DFT results

K2H2Se (C2/c, No. 15) / DFT (LDA) / volume per atom 20.5 Å³/atom